Calculated properties

one V atom on free-standing graphene with a 555-777 divacancy was studied in HSE06+rVV10 on r2SCAN+rVV10 geometries (remark: the same calculation in r2SCAN+rVV10 missed its lab check), where its binding energy (at its deepest site, against the free atom, positive if bound) equals 2.89 eV, its energy relative to the free atom (at the transition state for passing through) equals 0.47 eV, its energy relative to an adatom on the pristine sheet (at its deepest site) equals -2.13 eV and its energy relative to an adatom on the pristine sheet (at the transition state for passing through) equals 1.23 eV. The B-N interstitial pair in cubic Cu (copper) in Fm-3m (108-atom host supercell, solutes separated by 1.37 Å, 3 host atoms adjacent to both, 6 copper atoms around B and 4 around N) was studied in RPBE on rescaled r2SCAN geometries (remark: not checked against measurements; the lone B has another site of nearly the same energy), where its binding energy (positive if they attract) equals 0.547 eV. one sodium atom on free-standing monolayer 1H-TaS$_2$ with oxygen in place of one sulfur of the upper face was studied in r2SCAN+rVV10 on rev-vdW-DF2 geometries (remark: this method missed its lab check; noisy, as this method makes the sheet falsely magnetic), where its binding energy (at its deepest site, against the free atom, positive if bound) equals 3.36 eV, its energy relative to the free atom (at the transition state for passing through) equals 1.93 eV, its energy relative to an adatom on the pristine sheet (at its deepest site) equals -0.27 eV and its energy relative to an adatom on the pristine sheet (at the transition state for passing through) equals 5.02 eV. Within RPBE on r2SCAN+rVV10 geometries, Rh adatom on free-standing 1H-WS$_2$ monolayer with a WS_6 vacancy, one W removed with all six nearest S (remark: the same calculation in r2SCAN+rVV10 missed its lab check; the empty opening is metastable) is found to have a binding energy (at its deepest site, against the free atom, positive if bound) of 6.45 eV and an energy relative to an adatom on the pristine sheet (at its deepest site) of -4.40 eV. Within rev-vdW-DF2 on r2SCAN+rVV10 geometries, one Li atom on free-standing monolayer 1H-MoS$_2$ with one S vacancy in the top face, under 4% biaxial tensile strain (remark: the same calculation in r2SCAN+rVV10 missed its lab check) is found to have a binding energy (at its deepest site, against the free atom, positive if bound) of 2.70 eV, an energy relative to the free atom (at the transition state for passing through) of 0.99 eV, an energy relative to an adatom on the pristine sheet (at its deepest site) of -0.39 eV and an energy relative to an adatom on the pristine sheet (at the transition state for passing through) of 3.30 eV. one B atom on free-standing monolayer h-BN with a divacancy was studied in r2SCAN+rVV10 (remark: barely checked against measurements), where its binding energy (at its deepest site, against the free atom, positive if bound) equals 10.38 eV and its energy relative to an adatom on the pristine sheet (at its deepest site) equals -9.74 eV. Within r2SCAN+rVV10, single Hf atom on defective monolayer h-BN (free-standing, single B vacancy) (remark: this method missed its lab check) is found to have a binding energy (at its deepest site, against the free atom, positive if bound) of 12.72 eV, an energy relative to the free atom (at the transition state for passing through) of -10.54 eV, an energy relative to bulk Hf (at its deepest site) of -6.04 eV, an energy relative to bulk Hf (at the transition state for passing through) of -3.86 eV, an energy relative to an adatom on the pristine sheet (at its deepest site) of -11.86 eV and an energy relative to an adatom on the pristine sheet (at the transition state for passing through) of -9.68 eV. Within r2SCAN+rVV10, one Al atom on free-standing pristine monolayer h-BN, at 2% biaxial tension (remark: this method missed its lab check) is found to have a binding energy (at its deepest site, against the free atom, positive if bound) of 0.33 eV, an energy relative to the free atom (at the transition state for passing through) of 5.23 eV, an energy relative to bulk Al (at its deepest site) of 3.41 eV and an energy relative to bulk Al (at the transition state for passing through) of 8.97 eV. Within rev-vdW-DF2, one Sc atom on substrate-free monolayer 1H-TaS$_2$ with one vacant Ta site (remark: the same calculation in r2SCAN+rVV10 missed its lab check) is found to have a binding energy (at its deepest site, against the free atom, positive if bound) of 9.99 eV, an energy relative to bulk Sc (at its deepest site) of -5.87 eV and an energy relative to an adatom on the pristine sheet (at its deepest site) of -3.58 eV. one ruthenium atom on free-standing monolayer 1H-WSe$_2$ with oxygen in place of one selenium of the upper face was studied in HSE06+rVV10 on r2SCAN+rVV10 geometries (remark: the same calculation in r2SCAN+rVV10 missed its lab check; a lower state that displaces an atom of the sheet isn't counted), where its binding energy (at its deepest site, against the free atom, positive if bound) equals 2.18 eV and its energy relative to an adatom on the pristine sheet (at its deepest site) equals -0.23 eV. Within RPBE on rev-vdW-DF2 geometries, one gallium atom on an unsupported 1H-phase NbS$_2$ monolayer with one sulfur vacancy on the upper side (remark: the same calculation in r2SCAN+rVV10 missed its lab check; a site away from the opening is lower) is found to have a binding energy (at its deepest site, against the free atom, positive if bound) of 2.53 eV and an energy relative to an adatom on the pristine sheet (at its deepest site) of 0.32 eV. one Sc atom on a freestanding ML h-BN membrane with a tetra-vacancy (B site and its three nearest-neighbour sites empty) was studied in HSE06+rVV10 on r2SCAN+rVV10 geometries (remark: the same calculation in r2SCAN+rVV10 missed its lab check), where its binding energy (at its deepest site, against the free atom, positive if bound) equals 2.50 eV and its energy relative to an adatom on the pristine sheet (at its deepest site) equals -2.22 eV. one Ir atom on free-standing pristine monolayer GaSe was studied in HSE06+rVV10 on r2SCAN+rVV10 geometries (remark: the same calculation in r2SCAN+rVV10 missed its lab check), where its binding energy (at its deepest site, against the free atom, positive if bound) equals 5.91 eV. Within rev-vdW-DF2 on r2SCAN+rVV10 geometries, one Ru atom on free-standing monolayer 1H-MoS2 with two S vacancies, one in each face and as close as they can be (remark: the same calculation in r2SCAN+rVV10 missed its lab check) is found to have a binding energy (at its deepest site, against the free atom, positive if bound) of 4.88 eV, an energy relative to the free atom (at the transition state for passing through) of -2.44 eV, an energy relative to an adatom on the pristine sheet (at its deepest site) of -1.69 eV and an energy relative to an adatom on the pristine sheet (at the transition state for passing through) of 0.75 eV. Ti on one Ir site paired with O displaced from the center of a second, vacant Ir site in cubic Ir (iridium) in Fm-3m (supercell of 108 sites, pair distance 4.29 Å, ideal sites 4.72 Å apart, 1 shared host neighbour, O with 3 neighbouring Ir) was studied in r2SCAN (remark: this method missed its lab check on indium's pairs in Cu and Ag; may include binding to the vacancy beside O; the interaction reaches far, so further shells and periodic images may matter), where its binding energy (positive if they attract) equals 0.045 eV. one Fe atom on free-standing monolayer 1H-MoS2 with a 21.8° tilt boundary of pentagons and heptagons, with S-S bonds was studied in rev-vdW-DF2 on r2SCAN+rVV10 geometries (remark: the same calculation in r2SCAN+rVV10 missed its lab check), where its binding energy (at its deepest site, against the free atom, positive if bound) equals 5.80 eV, its energy relative to the free atom (at the transition state for passing through) equals -4.71 eV, its energy relative to an adatom on the pristine sheet (at its deepest site) equals -3.52 eV and its energy relative to an adatom on the pristine sheet (at the transition state for passing through) equals -2.42 eV.